DFT results

compound; system; method; remark; result
N on O's site near the interface of amorphous Al2O3 on amorphous InGaZnO4; 0.4 Å into the amorphous Al2O3 from interface 2, at a site bonded to 2 Al + 2 In, Fermi level at the VBM of amorphous InGaZnO4, against N2 molecules and O2 molecules; r2SCAN; "one site in one model; includes a wider rearrangement of the stack; an unsure charge correction; not checked against measurements"; "formation energy (charge +5) 0.91 eV; formation energy (charge +4) 1.25 eV"
O interstitial near the amorphous HfO2/amorphous InGa3Zn2O8 interface; 0.4 Å into the amorphous InGa3Zn2O8 from interface 2, bonded to 1 Ga + 1 Hf + 1 O at charge 0, bonded to 1 Ga + 2 Hf + 1 Zn at charge -2, Fermi level at the VBM of amorphous InGa3Zn2O8, against O2 molecules; HSE06; "one site in one model; not checked against measurements"; "formation energy (charge 0) 0.62 eV; formation energy (charge -1) 2.89 eV; formation energy (charge -2) 4.49 eV"
Rh(100) with adsorbed CHCCH(O)CHCCH; -; rev-vdW-DF2; this method missed its lab check; formation energy (against CH4(g), H2O(g) and H2(g)) 5.75 eV
NH2* on Cl-precovered Ir(111), 7.8 Cl nm⁻²; 1.03 nm² cell; rev-vdW-DF2; "this method missed its lab check on clean surfaces; the layer rearranges into a higher form than its reference, and a lower one may exist; the search may have missed a lower arrangement of the layer"; "formation energy (against NH3(g) and H2(g)) 0.02 eV; change in adsorption energy from the clean surface (positive if weaker) 0.52 eV"